Simulation summary

Within scalar-relativistic MP2, an isolated pair of neutral P and Pt atoms (lowest electronic state found, head-on collision, by centre-of-mass energy) (remark: not checked against measurements) is found to have a distance of closest approach at 300 eV of 0.821 Å and a distance of closest approach at 1000 eV of 0.584 Å.
One H2O molecule in hydrogenated amorphous silicon carbonitride (SiCN:H) with 39% H (modelled as Si36N22C28H54) (at one cell's bottleneck, centred 2.03 Å from the nearest atom of the undisturbed glass, closest contact H to H 1.46 Å, at the transition state) was studied in r2SCAN+rVV10 (remark: the glass is a bond-switching model; for the intact gas, which may also react with the glass), where its net charge of the molecule from Bader analysis equals -0.04 e, its longest intramolecular bond length equals 0.975 Å, its max. glass-atom displacement equals 0.42 Å and its host strain energy equals 0.12 eV.
Within HSE06 on r2SCAN geometries, an H atom (neighbours Zn at 1.82 Å (which has 3 O), Zn at 1.82 Å (3 O), In at 2.13 Å (4 O); nearest O at 2.67 and 2.81 Å) at an O vacancy holding one H (charge +1; as H on metal; the missing O was bonded to 2 In and 2 Zn; nearest metals Zn at 1.8 Å, Zn at 1.9 Å, In at 2.0 Å, In at 2.6 Å and In at 3.7 Å) in amorphous In-Ga-Zn-O (In:Ga:Zn = 4:2:3) (remark: such values missed their lab check, which had only other elements; a learned potential made the glass) is found to have a nuclear quadrupole coupling constant C_Q of ²H of -0.036 MHz and an asymmetry parameter η of the electric field gradient tensor of 0.33.
the reaction Rh(CH2CHCH2)3* → Rh(CH2CHCH2)2* + CH2CHCH2* on Rh(111) was studied in harmonic transition-state theory on RPBE//rev-vdW-DF2 (remark: it probably has a faster way to split; the saddle is mainly another motion than the bond's breaking), where its log10 of the reverse rate coefficient in s⁻¹ per surface site at 300 °C, for unit coverages of the reacting species equals -7.3 and its log10 of the probability of reaction per surface impingement from the gas at 300 °C equals -11.6.
Within r2SCAN + Landauer transport, the bcc Mo(110) / fluorite AuAl2(110) junction (listed from the bottom up, matched at 4:1 surface cells, strained by up to 2.4%, close-packed rows parallel) (remark: this method missed its lab check on sharp joins of pure metals; an idealized interface) is found to have a specific resistance of 2.27 fΩ m², a ⟨R⟩ for electrons impinging from the bottom Mo lead of 76.1 %, a mean reflection probability, electrons incident from upper AuAl2 of 56.1 % and an areal Landauer conductance of 0.2917 ×10¹⁵ S/m².
the coincidence interface of Al-terminated θ-CuAl2(001) with Ti(0001) (matched at 3:15 surface cells, rotated by 15°, Ti strained by 0.1% and -3.6%) was studied in DFT-PBEsol (remark: not checked against measurements; an idealized interface; the partner is strained, as a thick film wouldn't be; the partner has distorted; the interface was relaxed in a higher electronic state; its electronic or magnetic state is unsure), where its work of separation on the CuAl2 side of the interface, with the CuAl2 interfacial layer left behind equals 2.40 J m⁻².
Within DFT-HSE06, the N self-interstitial complexed with Ga-site B in wurtzite GaN (charge 0, spin 1/2, about Cs symmetry, nucleus: Ga with 4 N at 1.94 to 1.97 Å, 4.28 Å from the atom with the most spin, mean of 2 alike) (remark: the isotropic part lacks core polarization) is found to have a ⁶⁹Ga isotropic hyperfine coupling of 13.5 MHz and a b(⁶⁹Ga) (axial hf term, A∥ = a + 2b) of 1.49 MHz.
Within DFT-r2SCAN, Ca migration by the interstitial mechanism in beta-Ga2O3 (C2/m) (path: the lowest for long-range travel along one line, charge +2) (remark: not checked against measurements) is found to have a migration barrier of 0.90 eV.
the surface reaction CH3C(CH3)CH3_ads → CH3C(CH2)CH3_ads + H_ads on single-crystal Ru(10-11) was studied in RPBE//rev-vdW-DF2 (remark: not checked against measurements), where its energy of reaction with all species adsorbed separately equals -0.77 eV.
N_O defect near the interface between amorphous Al2O3 and the amorphous InGaZnO4 beneath it (6.5 Å into the amorphous InGaZnO4 from interface 1) was studied in HISS (remark: one site in one model; shallow levels aren't counted; includes a wider rearrangement of the stack), where its preferred charge state for a Fermi level at the valence band top of amorphous InGaZnO4 equals 4 e and its stable charge state at the CBM of amorphous InGaZnO4 equals -1 e.
An In atom (neighbours O at 2.04, 2.05, 2.11 and 2.14 Å; nearest metal Ga at 3.37 Å; 4.79 Å from the defect) at an O vacancy (charge +1; the missing O was bonded to 3 Ga; nearest metals Ga at 1.9 Å, Ga at 2.2 Å, Ga at 2.2 Å, Ga at 3.3 Å and In at 3.3 Å) in amorphous In-Ga oxide (In:Ga = 1:1) was studied in DFT-r2SCAN (remark: a learned potential made the glass; it may ionize in a larger cell; this form is never the stable one in HSE06), where its s-orbital spin population in the atom's PAW sphere equals 0.006 electrons, its np↑ − np↓ within the atomic PAW sphere equals 0.002 electrons and its on-site d spin population (PAW sphere) equals 0.002 electrons.
SiMe3(OMe) adsorbed on α-quartz SiO2(0001) with 9.7 geminal silanols per nm² (coverage 0.70 per nm², intact) was studied in RPA@PBEsol//r2SCAN+rVV10 (remark: not checked against measurements), where its E_slab+ads − E_slab − E_ads,free equals -0.46 eV.
the reaction CH2C(O)O* → CHC(O)O* + H* on Ir(111) was studied in rev-vdW-DF2 (remark: this method missed its lab check), where its intrinsic activation energy of the surface step, from the adsorbed reactant equals 0.65 eV.
Within ωB97X-D3(BJ), the gas-phase reaction HfCl4 + Si(NH2)(OSiH3)3 → Hf(NHSi(OSiH3)3)Cl3 + HCl (second reactant: a molecular model of an amino group on oxide; surface modeled: silicon oxynitride) is found to have a r_H–Cl (new bond in product 2) of 1.28 Å and a MBO(H–Cl) for the new bond in the second product of 0.99.
Within DFT-HSE06, CaF2-type NiSi2 (remark: not checked against measurements) is found to have a spin-summed Fermi surface area of 22.0 Å⁻², a mean Fermi velocity vF of 9.29 ×10⁵ m/s and a Fermi-level DOS per atom of 0.231 states/(eV atom).
Within r2SCAN+rVV10, Ti adatom on freestanding 1H-MoS2 (monolayer) with one Mo atom substituted by Nb (at the transition state for passing through) is found to have a distance of closest approach between Ti and Nb atoms of 2.81 Å and an energy penalty for distorting the sheet of 6.89 eV.